Calculations on PdSb2 [Pa-3] with DFT (LDA) yield a DOS near E_F (about ±0.4 eV) of 0.340 states/eV per atom.